| Compound | Case | Functional | Average electron effective mass [m₀] |
|---|---|---|---|
| AgSbBr4 | two-dimensional crystal | AM05 | 0.46 |